Simulation summary

DFT-r2SCAN run on sodium nickel sulfide (Na2Ni3S4) (space group Fddd) finished: volume = 18.0 Å³ per atom
DFT-r2SCAN run on TiH (space group Fm-3m) finished: volume = 9.1 Å³ per atom